DFT results

acetylacetone (enol) adsorbed on hydroxylated monoclinic HfO2(001), with 7.6 bridging OH per nm², coverage 0.95 per nm², reacted: split into C5H7O2 (on Hf) and H (on O), 1 O-H bond opened; r²SCAN+rVV10 (remark: not checked against measurements; other products may be lower); ΔE_ads, reactive, from the gas phase (exothermic < 0) -1.43 eV
gas-phase reaction Ta(NtBu)(OH)3 → Ta(NtBu)(OH)2 + OH; r²SCAN-D4//PBE0-D3(BJ) (remark: not checked against measurements); bond dissociation enthalpy, ΔH_298 516.3 kJ mol⁻¹
gas-phase proton-transfer reaction SiH3N(CH3)2 + CH3OH → SiH3OCH3 + HN(CH3)2; transition-state theory with Eckart tunneling on ωB97M-V//ωB97X-D3(BJ) (remark: this method missed its lab check on rates); log10 P_rxn (per collision, T = 100 °C, high-pressure limit) -12.8; log10 P_rxn (per collision, T = 200 °C, high-pressure limit) -11.4; log10 P_rxn (per collision, T = 300 °C, high-pressure limit) -10.4; log10 P_rxn (per collision, T = 400 °C, high-pressure limit) -9.7
a shorted capacitor of wurtzite Al0.67Sc0.33N (0001) between N-ended TiN(111) electrodes, 8 cation planes thick, ordered alloy with zigzag chains of the rarer cation, rock-salt TiN strained to fit the film, abrupt single-domain model, at the interface that the polarization points away from; r²SCAN+rVV10 (remark: not checked against measurements; the electrode is strained by up to 5.6%); interfacial N–Ti contact density (N in the film, Ti in the electrode) 3.6 per nm²; min. contact length (film N to electrode Ti) 2.75 Å; interatomic distance averaged over N(film)···Ti(electrode) contacts 2.75 Å; interfacial Sc–Ti contact density (Sc in the film, Ti in the electrode) 10.9 per nm²; min. contact length (film Sc to electrode Ti) 3.38 Å; interatomic distance averaged over Sc(film)···Ti(electrode) contacts 3.50 Å
a-SiO2 (4.1 OH/nm²), bis(cyclopentadienyl)cobalt adsorbed on a full inhibitor layer of bis(dimethylamino)dimethylsilane (bound by SiMe2(NMe2)2 + H* → SiC4H12N* + C2H7N; 2.1 per nm²), less one molecule per cell,, 1.45 nm² cell; transition-state theory on rev-vdW-DF2//r²SCAN+rVV10 (remark: not checked against measurements; one patch of a glass that a learned potential made; the reference layer relaxed to a lower form; the slab has a lower form; with estimated vibrations); E_a(molecular desorption, 250 °C) in the Arrhenius rate law 0.50 eV; log10 of the molecular desorption rate constant in s⁻¹ at 150 °C 10.2; log10 of the molecular desorption rate constant in s⁻¹ at 250 °C 11.3; log10 of the molecular desorption rate constant in s⁻¹ at 350 °C 12.1
gas-phase reaction Sb(OMe)3 + NH3 → Sb(NH2)(OMe)2 + MeOH; PBE0-D3(BJ) (remark: not checked against measurements); enthalpy of reaction at 298 K 28.2 kJ mol⁻¹; reaction entropy at 298 K and 1 bar 17 J/(mol K)
diamond cubic Si in Fd-3m, cubic, interstitial gold atom, charge 0, spin 1/2, about Td symmetry, nucleus: Si with 4 Si at 2.35 to 2.36 Å, 9.74 Å from the atom with the most spin, mean of 12 alike; r²SCAN on HSE06 geometries (remark: this charge is never the stable one; probably depends on the cell's size); atomic spin population (Voronoi partitioning) 0.005 electrons
monoclinic (P21/c) HfO2 with Ge on 18.8% of the cation sites, stress-free, one quasi-random Hf26Ge6O64 cell; r²SCAN+rVV10 (remark: the monoclinic phase is strongly distorted); direction-averaged clamped-strain static permittivity 18.0; lowest principal low-frequency permittivity at constant strain, electronic plus ionic 15.0; intermediate principal static κ at fixed strain 18.5; ε_max^S (static, largest principal value) 20.4